LiCuSc2S4 in I-42m
functional: MVS
mean electron effective mass: 1.36 m_e

K₂AgF₃ in Immm
functional: DFT-r2SCAN
mean electron effective mass: 0.59 m_e

CaCd3O4 in Pmmm
functional: HSEsol
mean electron effective mass: 0.21 m_e

scandium oxysulphide in P3̄m1
functional: DFT (LDA)
mean electron effective mass: 0.81 m_e

CsKSe in P4₂/mmc
functional: DFT-PBEsol
mean electron effective mass: 0.33 m_e

Ca₂ZnO₃ in Immm
functional: DFT (LDA)
mean electron effective mass: 0.34 m_e

Sc2ZnO4 in R3m
functional: DFT-r2SCAN
mean electron effective mass: 0.80 m_e

Ca₃SrNb₂O₉ in P3̄m1
functional: AM05
mean electron effective mass: 0.88 m_e

MgAl2TiO6 in R3
functional: DFT-PBEsol
remark: doubtful
mean electron effective mass: 4.03 m_e

CsRb2I3 in P-3m1
functional: DFT (LDA)
mean electron effective mass: 0.29 m_e

NaYW2O8 in I-4
functional: DFT-r2SCAN
remark: doubtful
mean electron effective mass: 2.18 m_e

Na₂PdF₃Br in Amm2
functional: DFT-r2SCAN
mean electron effective mass: 0.85 m_e

AlTlSb2 in I-42d
functional: DFT-HSE06
mean electron effective mass: 0.02 m_e

AgCo₂BO₄ in I4̄2m
functional: DFT-HSE06
remark: not the ground state
mean electron effective mass: 0.36 m_e

MgBeSe₂ in I4̄2d
functional: DFT (LDA)
mean electron effective mass: 0.38 m_e

SbLaO₃ in R3m
functional: vdW-DF-cx
mean electron effective mass: 0.88 m_e

Ge2AlTaO6 in R-3m
functional: DFT-HSE06
mean electron effective mass: 0.55 m_e

La₂TeH₄ in R3̄m
functional: DFT-HSE06
mean electron effective mass: 0.57 m_e

CsRbHfBr₆ in I4̄
functional: DFT-r2SCAN
remark: doubtful
mean electron effective mass: 1.58 m_e

KAu₂PSe₄ in I222
functional: DFT-PBEsol
mean electron effective mass: 0.65 m_e

SnGeSi2O8 in Immm
functional: DFT-PBEsol
mean electron effective mass: 0.31 m_e

Ga6Se5S in P3m1
functional: r2SCAN+D3(BJ)
mean electron effective mass: 0.18 m_e

AgAcPb2Se4 in I4/mmm
functional: DFT-PBEsol
mean electron effective mass: 0.12 m_e

cuprous aluminum tetrabromide in I4̄
functional: DFT-PBEsol
mean electron effective mass: 0.33 m_e

LiAg2La3O6 in C2/m
functional: r2SCAN+D4
mean electron effective mass: 0.88 m_e

HfTeH₂ in R3m
functional: GLLB-SC
mean electron effective mass: 0.31 m_e

ZnCdInPN₄ in Pc
functional: WC
mean electron effective mass: 0.22 m_e

SnGeHfO₆ in P312
functional: DFT-PBEsol
mean electron effective mass: 0.26 m_e

CsKO₂ in C2/c
functional: DFT-r2SCAN
mean electron effective mass: 1.01 m_e

CsKCu₂Cd₂S₄ in Cmm2
functional: BEEF-vdW
mean electron effective mass: 0.37 m_e

IrPTe in P2₁3
functional: DFT (LDA)
mean electron effective mass: 0.54 m_e

Au₂InAlS₂Se₂ in C2
functional: DFT-PBEsol
mean electron effective mass: 0.26 m_e